| compound | space group | system | observed | theory | result |
|---|---|---|---|---|---|
| K2TeI4 | P4/mmm | - | - | DFT (r2SCAN) | mass per unit volume 3.69 g/cc; decomposition energy ΔE_d (compound minus competing phases) 39 meV atom⁻¹; cohesive energy E_c 2.29 eV atom⁻¹ |
| As1 Ge1 Te1 | R-3m | - | - | vdW-DF3-opt2 | mass per unit volume 5.55 g/cc; decomposition energy ΔE_d (compound minus competing phases) 42 meV atom⁻¹; density of states at the Fermi energy 0.07 per eV per atom |
| Ag2PbBr4 | I4/mmm | no spin | - | DFT (r2SCAN) | mass per unit volume 6.03 g/cc |
| testibiopalladite (PdSbTe) | - | - | - | DFT (r2SCAN) | mass per unit volume 8.18 g/cc; decomposition energy ΔE_d (compound minus competing phases) -34 meV atom⁻¹; cohesive energy E_c 3.35 eV atom⁻¹; density of states at the Fermi energy 0.44 per eV per atom |
| F4 O2 Sc1 Ta1 | Amm2 | - | - | r2SCAN+rVV10 | mass per unit volume 4.46 g/cc; decomposition energy ΔE_d (compound minus competing phases) 84 meV atom⁻¹; cohesive energy E_c 6.42 eV atom⁻¹ |
| bismuth selenide | C2/m | - | Bi2Se3 (R-3m): density 7.51 g/cm³ (298 K), cohesive energy 2.62 eV per atom (heats of formation) | r2SCAN+rVV10 | mass per unit volume 7.56 g/cc; decomposition energy ΔE_d (compound minus competing phases) 61 meV atom⁻¹; cohesive energy E_c 3.02 eV atom⁻¹ |
| cesium dichlorobromide | Pnma | - | - | r2SCAN+rVV10 | mass per unit volume 3.48 g/cc; decomposition energy ΔE_d (compound minus competing phases) 10 meV atom⁻¹; cohesive energy E_c 2.55 eV atom⁻¹ |
| Ag1 Te2 Y1 | P-42_1m | - | density 6.45 g/cm³ (tetragonal, AgGdTe2 type, X-ray) | DFT (r2SCAN) | mass per unit volume 6.27 g/cc; decomposition energy ΔE_d (compound minus competing phases) 1 meV atom⁻¹; cohesive energy E_c 3.98 eV atom⁻¹ |